DFT results

monolayer NbOCl2 in the NbOI2 structure, +2% equibiaxial strain, relaxation seeded with a polar structure / PBEsol (remark: the same calculation in r2SCAN+rVV10 missed its lab check) / polar displacement of the metals along the metal-oxygen chain axis: 0.178 Å
monolayer NbOBr2 in the NbOI2 structure, +1% equibiaxial strain, relaxation seeded with a polar structure / r2SCAN+rVV10 (remark: this method missed its lab check) / polar displacement of the metals along the metal-oxygen chain axis: 0.147 Å
2D NbOI2 (monolayer, NbOI2 prototype), at +2% strain along the metal-oxygen chain axis with the other axis held, relaxed from a polar start / LDA (remark: the same calculation in r2SCAN+rVV10 missed its lab check) / polar displacement of the metals along the metal-oxygen chain axis: 0.116 Å